Task: estimate the PBEsol result for Sn substituting for Bi in CaCdBiF [P4/nmm] (1 in 8).
Answer: energy of substitution -0.04 eV

Task: estimate the PW91 result for Cd substituting for Al (site 1 of 4) in GaAl7N8 [Cmmm] (1 in 14) (remark: doubtful: it includes the strain energy of another functional's geometry).
Answer: energy of substitution 6.47 eV

Q: What does PBEsol give for C incorporated on the N sublattice in WHfN2 [P-6m2, No. 187] (1 out of 18)?
A: The energy of substitution is 0.71 eV.

Task: estimate the PBE result for Sb incorporated on the P sublattice in MoP [P-6m2, No. 187] ((0001)-oriented, in-plane biaxial strain of +2%, 1 of 18 sites doped).
Answer: energy of substitution 2.58 eV

Q: What does SevenNet-l3i5 (machine-learned potential) give for vanadium incorporated on the Ti sublattice in TiN (1 out of 16)?
A: The energy of substitution is 1.67 eV.

Q: What does LDA give for vanadium incorporated on the Hf sublattice (next to 4 S and 2 Se) in ordered Hf0.75Zr0.25S1.25Se0.75 [Cm, No. 8] (1 out of 6) (remark: doubtful: it includes the strain energy of another functional's geometry)?
A: The energy of substitution is 2.72 eV.

Task: estimate the LDA result for Pb incorporated on the Al sublattice in AlBN2 [P-4m2, No. 115] (1 out of 8) (remark: doubtful: it includes the strain energy of another functional's geometry).
Answer: energy of substitution 8.55 eV

Task: estimate the PET-OMAD-S (machine-learned potential) result for N substituting for C (site 4 of 5) in SnSi4C5 [R3m] (1 in 15).
Answer: energy of substitution -1.04 eV

Task: estimate the PET-OMat-S (machine-learned potential) result for Sb incorporated on the Te sublattice in ordered PtS0.5SeTe0.5 [Pm, No. 6] (1 out of 4) (remark: doubtful: it includes the strain energy of another functional's geometry).
Answer: energy of substitution -0.02 eV

Q: What does MACE-MPA-0+D3(BJ) (machine-learned potential) give for Zn incorporated on the Ga sublattice (site 2 of 2) in AlGa2In3P6 [Cm, No. 8] (1 out of 6)?
A: The energy of substitution is 0.21 eV.

Q: What does MACE-MPA-0+D3(BJ) (machine-learned potential) give for Cu incorporated on the Cd sublattice in CdBaAsF [P4/nmm, No. 129] (1 out of 8)?
A: The energy of substitution is 0.90 eV.

Task: estimate the r2SCAN result for Sn incorporated on the Al sublattice in calcite-type AlBO3 (1 out of 8) (remark: doubtful: it includes the strain energy of another functional's geometry).
Answer: energy of substitution 6.69 eV

Q: What does PBEsol+D3(BJ) give for Cd incorporated on the Al sublattice in delafossite AlCuO2 [R-3m, No. 166] (1 out of 7) (remark: doubtful: it includes the strain energy of another functional's geometry)?
A: The energy of substitution is 6.55 eV.

Q: What does PBE give for Ca substituting for Na in Cs2NaInF6 [Fm-3m] (1 in 4)?
A: The energy of substitution is -0.85 eV.

Q: What does SevenNet-l3i5 (machine-learned potential) give for Mn incorporated on the Li sublattice in rock-salt LiH (1 out of 27)?
A: The energy of substitution is 1.01 eV.

Task: estimate the r2SCAN result for B substituting for C in TaVC [P3m1] (1 in 9) (remark: doubtful: it includes the strain energy of another functional's geometry).
Answer: energy of substitution 0.86 eV